crystal  space group  system  theory  remark  result
Ir (iridium)  Fm-3m, No. 225  Mn substituting for Ir at the (111) coherent twin boundary  DFT (r2SCAN)  -  magnetic moment of Mn (on the site nearest the fault plane) 3.47 μB; magnetic moment of Mn (far from the fault) 3.41 μB
NH3 on the chlorinated (-111) surface of monoclinic HfO2, carrying 2.3 terminal and 6.9 bridging Cl per nm²  -  molecular adsorption, coverage 0.76 nm⁻²  r²SCAN+rVV10  -  net Bader charge on the adsorbate 0.10 e; vacuum level shift on adsorption -0.55 eV
a-InGaZnO4 model prepared by cooling at 270 K/ps  -  O atom (neighbours Ga at 1.82 Å (which has 4 O), In at 2.02 Å (5 O), Zn at 2.05 Å (4 O); 2.55 Å from the defect) at interstitial H (charge -1; as H on metal; nearest metals Zn at 1.7 Å, In at 2.0 Å, Zn at 2.1 Å, Ga at 2.7 Å and Ga at 3.4 Å)  DFT (r2SCAN)  not checked against measurements; a learned potential made the glass; usually not the lowest form at this charge; without the cell's charged background, about 0.2 eV higher per unit of positive charge; with the core hole its sign may differ  initial-state O 1s binding-energy shift (relative to its element's mean in the defect-free film) -0.12 eV; initial-state O 1s binding-energy shift (relative to the same atom without the defect) -0.29 eV
Ni2Al3  P-3m1  (10-10) surface, outer planes as cut: Al/AlNi/AlNi/Al at depths of 0.0/1.2/2.3/3.5 Å, axes: 4.0 × 4.0 × 4.9 Å  optB88-vdW//rev-vdW-DF2  not checked against measurements  surface energy (at mid-range chemical potentials) 1.60 J/m²
BI3 adsorbed on Mo(110)  -  -  detailed balance with unit sticking on optB88-vdW//rev-vdW-DF2  the same calculation in rev-vdW-DF2 missed its lab check on binding energies; some starts fell apart, so it may be short-lived  log10 of the desorption rate constant in s⁻¹ (200 °C) 1.5; log10 of the desorption rate constant in s⁻¹ (300 °C) 4.1; log10 of the desorption rate constant in s⁻¹ (400 °C) 5.8
an O vacancy near the interface of amorphous HfO2 on amorphous InGa3Zn2O8  -  2.0 Å into the amorphous HfO2 from interface 1, at a site bonded to 3 Hf + 1 Zn  TASK  one site in one model; one charge is only metastable; includes a wider rearrangement of the stack; a lower structure may be missing; the same calculation in HSE06 missed its lab check  transition level above valence band of amorphous InGa3Zn2O8 (+2/0) 4.06 eV
the aqueous cleavage of the Zr-N bond of Zr(OH)3-NH2 (a cluster model of the oxidised surface of a nitride of Zr) by water  -  3 further explicit waters, in pure water, hydrolysis  PBE0-D3(BJ)/SMD//B3LYP-D4  this method missed its lab check; the metal has fewer neighbors than in many solids, so may react far more easily than its film; the metal may hold too few waters; ωB97M-V's barriers on metals are below measured ones  Gibbs energy barrier at 25 °C (largest rise from the reactants or any minimum reached first) 43.2 kJ/mol; log10 of the Eyring rate per bond in s⁻¹ (25 °C, in pure water) 5.2
amorphous TiO2 with 4.1 OH per nm², carrying the product of O-H* + MoOF4 → O-MoOF3* + HF  -  reaction MoOF3* + H2 → MoHF3(OH)*, 1.46 nm² cell  r²SCAN+rVV10  not checked against measurements; one patch of a glass that a learned potential made; the reference surface relaxed to a lower form  activation barrier (from the adsorbed state) 1.75 eV; transition-state energy (relative to the separated reactants) 1.61 eV; reaction energy (from the separated reactants to the adsorbed products) 0.74 eV
the gas-phase reaction ReCl5 → ReCl4 + Cl  -  -  a collision-limit estimate on r²SCAN-D4//PBE0-D3(BJ)  not checked against measurements; a ground state's spin is unsure  log10 of an upper bound on the high-pressure rate constant in s⁻¹ (200 °C) -13.7; log10 of an upper bound on the high-pressure rate constant in s⁻¹ (300 °C) -8.3; log10 of an upper bound on the high-pressure rate constant in s⁻¹ (400 °C) -4.6
the gas-phase dissociative ionization e⁻ + SbCl2(NHMe) → SbCl(NHMe)⁺ + Cl + 2 e⁻  -  -  PBE0-D3(BJ)//ωB97X-D3(BJ)  not checked against measurements  thermochemical threshold energy at 0 K 10.51 eV
silicon vacancy defect on the (100)-oriented surface of MnP-type PdSi terminated by Si atoms  -  surface reconstruction not considered  DFT (r2SCAN)  not checked against measurements; another, rearranged cut of this plane is lower; this ideal face wouldn't be stable in equilibrium  effective formation energy (against the bulk, stoichiometric crystal at 300 °C) 0.07 eV
gas-phase dissociative ionization e⁻ + HfCl3(SMe) → HfCl3 + SMe⁺ + 2 e⁻  -  -  r²SCAN-D4//ωB97X-D3(BJ)  not checked against measurements  thermochemical threshold energy at 0 K 12.89 eV
amorphous Al2O3 with 7.2 OH groups/nm²  -  surface O atom (bonded to H and 2 Al; donating an H bond to O; 3.1 Å below the adsorbate-free surface's top heavy atom) beside intact adsorbed NH, coverage 0.90 × 10¹⁴ cm⁻²  r²SCAN on r²SCAN+rVV10 geometries  one small patch, and a learned potential made the glass; the surface is metastable, as it has a lower form; at best metastable, as a reacted form is lower; a bond of the surface opens  Bader charge of O (ground state) -1.56 e; Bader charge of O (with the core hole, counting its charge) -0.91 e
gas-phase dissociation MoCpF⁺ → MoCp⁺ + F  -  -  ωB97M-V//ωB97X-D3(BJ)  not checked against measurements  dissociation energy at 0 K 5.56 eV
first-formed intermediate of the etch step in which aqueous HF2⁻ breaks the Si-N linkage of the silicon nitride model compound Si(NH2)3-NHSiF3  -  3 further explicit waters, etchant at 1 mol/L, associative path; at this point: adduct  B3LYP-D4/C-PCM  -  Si-N distance (bond to the leaving group) 1.768 Å; Si-F distance (new bond) 1.742 Å; angle between the new bond and the bond to the leaving group 88 degrees
gas-phase reaction Zr(OMe)3(OtBu) → Zr(OMe)2(OtBu) + OMe  -  -  ωB97M(2)//PBE0-D3(BJ)  not checked against measurements  bond dissociation enthalpy at 298 K 467.7 kJ/mol
pristine Si(100) in the p(2×2) buckled-dimer reconstruction after an uptake of 3.4 HF nm⁻²  -  recoil ejection of SiF from the surface, center-of-mass impulse on SiF along the outward normal, with its Si atom 1.51 Å below the highest atom and 3 Si-Si bonds to the substrate, cell area 1.18 nm², T = 0 K  HSE06 on r²SCAN geometries  the same calculation in r2SCAN missed its lab check on differences between elements' cohesive energies  frozen-atom removal energy (to take neutral SiF far away with every atom frozen) 6.46 eV
an isolated pair of neutral Na and Mg atoms  -  lowest electronic state found, classical scattering by the repulsive part of the potential, by centre-of-mass energy  scalar-relativistic ωB97M-V  not checked against measurements  momentum-transfer cross section (at 100 eV) 2.31 Å²; momentum-transfer cross section (at 300 eV) 1.26 Å²; momentum-transfer cross section (at 1000 eV) 0.498 Å²; momentum-transfer cross section (at 3000 eV) 0.199 Å²
H/t-WSi2(112) adlayer system with atomic H on the Si termination  -  in-plane cell area 1.24 nm²  optB88-vdW//rev-vdW-DF2  not checked against measurements; the surface itself rearranges  mean formation energy per adsorbate (19.3 per nm², against H2(g)) -0.12 eV
the aqueous conversion of [Pb(C3H4N2)(OH)(H2O)2]⁺ (seesaw, singlet, ligand bound by 1 ring N, protonated at ring N) to [Pb(C3H4N2)(OH)]⁺ (bent, singlet, ligand bound by 1 ring N, protonated at ring N)  -  balanced by liquid water; ligand, in any protonation state: imidazole  ωB97M-V/SMD//B3LYP-D4 with no outer waters  not checked against measurements  standard Gibbs energy change at 25 °C 3.9 kJ/mol
reaction HfO(OH)(g) + e⁻ → HfO⁺(g) + OH(g) + 2e⁻  -  -  CCSD(T)//ωB97X-D3(BJ)  not checked against measurements  thermochemical threshold energy at 0 K 12.45 eV
ZrCp(NMe2)3 adsorbed on hydroxylated monoclinic ZrO2(-111), with 4.5 bridging OH per nm²  -  molecular adsorption, coverage 0.75 nm⁻²  r²SCAN+rVV10  -  net Bader charge on the adsorbate 0.03 e; vacuum level shift on adsorption -0.19 eV
aqueous [Ag(CN)(H2O)2]  -  distorted T-shaped, singlet, ligand bound by 1 C; ligand, in any protonation state: cyanide  B3LYP-D4/C-PCM with no outer waters  -  bond length from Ag to the ligand's C 2.045 Å; shortest bond length from Ag to water 2.234 Å; longest bond length from Ag to water 2.655 Å
the gas-phase reaction Hf(CH2SiMe3)(NMe2)3 → Hf(NMe2)3 + CH2SiMe3  -  -  PBE0-D3(BJ)  -  Hf-C distance to the leaving ligand in the reactant 2.238 Å; total Wiberg-Mayer bond order to the leaving ligand 0.75; relaxed force constant of the bond that breaks 171 N/m; Bader charge on the leaving ligand in the reactant -0.62 e; electronic dissociation energy to unrelaxed fragments 396 kJ/mol